Simulation summary

| compound | symmetry | case | method | remark | electron injection barrier from GaAs at the most stable face (HSE06) [eV] | HSE06 valence band offset (hole barrier) from GaAs at the most stable surface [eV] | HSE06 min(CBO, VBO) vs. GaAs [eV] |
|---|---|---|---|---|---|---|---|
| rhombohedral Cu2LuDyO4 | R-3m | (10-14) facet, against: GaAs | band alignment (HSE06, as a correction to r²SCAN+rVV10) | 4f levels left out | 2.43 | 0.07 | 0.07 |
| orthorhombic PrCsTeBr2 | Pnma | (101) facet, against: GaAs | band alignment (HSE06, as a correction to r²SCAN+rVV10) | 4f levels left out | 0.95 | 0.30 | 0.30 |